Formula  Symmetry  System  Functional  Remark  Result
O-vacancy center plus extra F in the near-interface region of the Al2O3/Ge(001) structure  -  interface 1 (upper Ge(001) against Al2O3) + 0.4 Å into a-Al2O3  hybrid DFT (HSE06)  one site in one model; includes a wider rearrangement of the stack; its depth differs with its charge; not checked against measurements  binding energy (positive if bound) relative to interstitial F 5.1 Å into the amorphous Al2O3 (Fermi level at the CBM of Ge) 0.59 eV
pristine (10-10) facet of Ru  -  ordered monolayer of the thiol C12H26S (R-SH → RS* + ½ H2, R = dodecyl)  r2SCAN+rVV10 on rev-vdW-DF2 geometries  not checked against measurements; a small difference, which magnifies errors  reaction energy per added molecule (on going from 3.49 to 4.36 per nm², negative if favourable) -3.6 eV
the reaction AlHCl* → AlCl* + H* on Al/Ru-terminated RuAl(110)  -  -  harmonic transition-state theory on optB88-vdW//rev-vdW-DF2  the same calculation in rev-vdW-DF2 missed its lab check on barriers  log10 of the forward rate constant in s⁻¹ (200 °C) 12.1; log10 of the forward rate constant in s⁻¹ (300 °C) 12.3; log10 of the forward rate constant in s⁻¹ (400 °C) 12.5
alpha-quartz O2Si  -  Sn_Si-Zr_Si associate, charge +1, spin 1/2, about C1 symmetry, nucleus: Si with 4 O at 1.61 to 1.62 Å, 4.73 Å from the atom with the most spin  hybrid DFT (HSE06)  the isotropic part lacks core polarization  isotropic ²⁹Si hyperfine coupling a 0.70 MHz; axial ²⁹Si hyperfine coupling b (A∥ = a + 2b) -0.10 MHz
gaseous Hf(C2H5)2F2  -  -  ωB97X-D3(BJ)  -  dipole moment 1.62 D
α-Al2O3  R-3c, rhombohedral  Zr_Al, charge 0, 1 unpaired e⁻, defect conc. 1E20/cm³  HSE06 (partly with r2SCAN force constants) + T-matrix and Boltzmann transport  the same calculation in r2SCAN missed its lab check; leaves out scattering by the defect's spin or reorientation  lattice thermal conductivity at 300 K (perpendicular to c) 26.1 W/(m K); lattice thermal conductivity at 300 K (along c) 26.5 W/(m K)
bare bixbyite Y2O3(111) slab  -  etch step *YCl + HCl(g) → *YCl-Cl + H (on 1 O) (HCl splitting its H-Cl bond; once the site has reacted with 1 HCl), supercell cross-section 1.94 nm²  r2SCAN+rVV10  -  length of the new Y-Cl bond in the product 2.75 Å
amorphous phase of In-Ga-Zn-O with 1:3:6 cation stoichiometry  -  O atom (neighbours Zn at 1.90 Å (which has 4 O), Zn at 1.97 Å (4 O), Zn at 2.00 Å (4 O), Zn at 2.09 Å (5 O); 3.06 Å from the defect) at an O vacancy with one H 4.0 Å away (charge -1; as H on metal; the missing O was bonded to 2 Ga and 2 Zn; the metals nearest to the vacant site are Ga at 1.3 Å, Zn at 1.8 Å, Zn at 2.0 Å, Zn at 3.1 Å and Ga at 3.6 Å)  HSE06 ΔSCF on r2SCAN geometries  not checked against measurements; a learned potential made the glass; metals trap two of the electrons, and in HSE06 such forms are almost never as stable as charge +1; includes a lasting rearrangement of the glass; without the cell's charged background, about 0.2 eV higher per unit of positive charge  core-level O 1s binding-energy shift (relative to its element's mean in the defect-free film) -0.22 eV
β-N4Si3  -  Hf_Si-Si_N associate, charge -2, spin 1/2, on the N site with 3 Si at a mean 1.74 Å, about C1 symmetry, nucleus: N with 3 Si at 1.74 to 1.75 Å, 2.79 Å from the atom with the most spin  hybrid DFT (HSE06)  -  principal ¹⁴N hyperfine value (smallest in size) 8.95 MHz; principal ¹⁴N hyperfine value (middle in size) 9.05 MHz; principal ¹⁴N hyperfine value (largest in size) 15.3 MHz; core-polarization part of the isotropic ¹⁴N hyperfine coupling -1.89 MHz
bare anatase TiO2(101)  -  loss peak (mostly the Mo-O stretch of O bonded to Mo) in the infrared difference spectrum (after less before, reacting groups only, field normal to the surface, 20 cm-1 line width) of the step MoO2Cl* → MoO2* + Cl* (earlier: MoO2Cl2 dissociates at its bond to Cl), supercell cross-section 1.2 nm²  r2SCAN+rVV10  such values missed their lab check in r2SCAN+rVV10; the product may have lower forms  harmonic wavenumber 1050 cm-1
amorphous Ga-Zn oxide (Ga:Zn = 1:1)  -  O atom (bonded to 1 Ga and 3 Zn; 3.31 Å from the defect) at interstitial H (charge -1; as H on metal; nearest metals Ga at 1.5 Å, Zn at 2.8 Å, Zn at 2.9 Å, Ga at 3.1 Å and Ga at 3.2 Å)  HSE06 on r2SCAN geometries  such values missed their lab check; a learned potential made the glass; usually not the lowest form at this charge  quadrupole coupling C_Q of ¹⁷O 2.31 MHz
acid hydrolysis of the Si–O bond in the SiO2 cluster model Si(OH)2F-OSi(OH)3 by aqueous H3O⁺  -  associative attack at 1 molar etchant, with 6 more water molecules included explicitly  PBE0-D3(BJ)/SMD//B3LYP-D4  this method missed its lab check; probably too high, as the hydronium must stay beside the bond  Gibbs energy of the reactant complex relative to the separated reactants (25 °C) 1.1 kJ/mol; Gibbs energy of the first transition state relative to the separated reactants (Si-O forms and H transfer, 25 °C) 50.5 kJ/mol; Gibbs energy of the first intermediate relative to the separated reactants (adduct, 25 °C) 45.4 kJ/mol; Gibbs energy of the second transition state relative to the separated reactants (H transfer, 25 °C) 55.6 kJ/mol; Gibbs energy of the second intermediate relative to the separated reactants (adduct, 25 °C) 56.5 kJ/mol; Gibbs energy of the third transition state relative to the separated reactants (Si-O breaks, 25 °C) 58.8 kJ/mol
reaction SiClF2* → SiClF* + F* on Si-terminated ZrSi2(021) (axes c < a < b)  -  -  r2SCAN+rVV10//rev-vdW-DF2  not checked against measurements  reaction energy (each species adsorbed separately) -0.10 eV
o-HfO2  Pca21, orthorhombic  Y_Hf-Y_Hf associate, charge -1, spin 1/2, about C1 symmetry, nucleus: O with 2 Hf at 2.05 to 2.09 Å and 2 Y at 2.19 to 3.02 Å, 2.67 Å from the atom with the most spin  r2SCAN on HSE06 geometries  this charge is never the stable one; the electron may be partly the host's own; in a test radical the isotropic part was over 25% off the all-electron value  isotropic ¹⁷O hyperfine coupling a -13.1 MHz; axial ¹⁷O hyperfine coupling b (A∥ = a + 2b) -12.2 MHz
Si(CH3)(NH2)2–NHSiH3 + H2O (aqueous Si–N cleavage assisted by NH3, SiCN cluster model)  -  3 additional explicit water molecules, 1 M etchant, associative pathway, not the lowest path found  ωB97M-V/C-PCM//B3LYP-D4  this method missed its lab check; ωB97M-V's Si-N barriers are far below those from measured etch rates  Gibbs energy barrier at 25 °C (largest rise from the reactants or any minimum reached first) 93.6 kJ/mol
amorphous Ga-Zn-O with Ga:Zn = 1:2  -  O atom (neighbours Ga at 1.83 Å (which has 4 O), Ga at 1.84 Å (4 O), Zn at 2.13 Å (4 O); 3.5 Å from the defect) at an O vacancy (charge +2; the missing O was bonded to 1 Ga and 2 Zn; nearest metals Ga at 1.9 Å, Zn at 2.6 Å, Zn at 3.0 Å, Ga at 3.0 Å and Zn at 3.6 Å), spectral broadening 1 eV, measured ZnO peak used as the energy calibration standard  r2SCAN with a full core hole  such values missed their lab check; a learned potential made the glass  onset of the O K-edge absorption (where the cross-section reaches 0.25 Mb) 532.19 eV; centroid of the O K-edge absorption (over 528 to 548 eV) 538.59 eV; peak energy of the O K-edge absorption (1st of 3 peaks) 534.2 eV; peak energy of the O K-edge absorption (2nd of 3 peaks) 536.2 eV; peak energy of the O K-edge absorption (3rd of 3 peaks) 541.4 eV
gaseous TaH2Cl2  -  name: dichlorodihydridotantalum  binary-encounter-Bethe (BEB) theory on G0W0 levels//ωB97X-D3(BJ)  not checked against measurements  electron-impact ionization rate coefficient (Maxwellian electrons, kT = 2 eV) 4.1e-16 m³/s; electron-impact ionization rate coefficient (Maxwellian electrons, kT = 3 eV) 3.1e-15 m³/s; electron-impact ionization rate coefficient (Maxwellian electrons, kT = 5 eV) 1.9e-14 m³/s; electron-impact ionization rate coefficient (Maxwellian electrons, kT = 10 eV) 9.6e-14 m³/s
Ga2O3 in the amorphous state  -  Ga atom (bonded to 4 O at 1.84 to 1.86 Å) (the higher in coupling of 2 such), pristine, quenched model 8  r2SCAN with semicore states  such values missed their lab check; a learned potential made the glass  quadrupole coupling C_Q of ⁷¹Ga 6.9 MHz
bare Al(111)  -  ordered monolayer of the amine C8H19N (R-NH2 → RNH2*, R = octyl), 4.84 molecules per nm², 1 per cell  BEEF-vdW on rev-vdW-DF2 geometries  this kind of calculation missed its lab check; such changes were mostly too negative; a thicker slab binds a little more weakly; its size may be too small, as electrons can leak through the layer  change in work function on coating -2.39 eV
the reaction Mo(N(CH3)2)4* → Mo(CH3NCH2)(N(CH3)2)3* + H* on Mo/Si-terminated tetragonal MoSi2(110)  -  -  harmonic transition-state theory on optB88-vdW//rev-vdW-DF2  the same calculation in rev-vdW-DF2 missed its lab check on barriers  log10 of the forward rate constant in s⁻¹ (200 °C) 7.1; log10 of the forward rate constant in s⁻¹ (300 °C) 8.2; log10 of the forward rate constant in s⁻¹ (400 °C) 8.9; log10 of the backward rate constant in s⁻¹ (300 °C, per site at unit coverages) 6.3; log10 of the reaction probability per collision from the gas (300 °C) 0.0
wurtzite GaN  -  Mg_Ga-Mn_Ga associate, minimum-energy configuration at every charge state  hybrid DFT (HSE06)  not checked against measurements  change in formation energy at a hydrostatic volume change of -1.5% (charge 0) 38 meV; change in formation energy at a hydrostatic volume change of +1.5% (charge 0) -41 meV; change in formation energy at -2% biaxial strain in the (001) plane (charge 0) 160 meV; change in formation energy at +2% biaxial strain in the (001) plane (charge 0) -203 meV; change in formation energy at -1% strain under uniaxial stress along [100] in the most favourable orientation (charge 0) -1 meV; change in formation energy at +1% strain under uniaxial stress along [100] in the most favourable orientation (charge 0) -71 meV
reaction of adsorbed CH with adsorbed O to form adsorbed OH and adsorbed C on Rh(100)  -  -  harmonic transition-state theory on RPBE//rev-vdW-DF2  -  log10 of the forward rate constant in s⁻¹ (200 °C, per site at unit coverages) -4.8; log10 of the forward rate constant in s⁻¹ (300 °C, per site at unit coverages) -1.8; log10 of the forward rate constant in s⁻¹ (400 °C, per site at unit coverages) 0.3; log10 of the backward rate constant in s⁻¹ (300 °C, per site at unit coverages) -3.8
tetracation [Ru(NH3)2(H2O)4]⁴⁺ in an aqueous medium  -  octahedral coordination, spin triplet  B3LYP-D4/C-PCM with 12 explicit outer waters  -  mean bond length from Ru to ammonia 2.069 Å; mean bond length from Ru to water 1.997 Å; number of hydrogen bonds donated to the outer waters 13; number of hydrogen bonds accepted from the outer waters 0.00
bare wurtzite ZnO(10-10)  -  ordered monolayer of the alcohol C12H26O (R-OH → RO* + H*, R = dodecyl, H* on a surface anion), Γ = 2.98 molecules nm⁻², 1/cell  rev-vdW-DF2  this kind of calculation missed its lab check; such tilts were far too large  tilt of the tails from the surface normal 59 degrees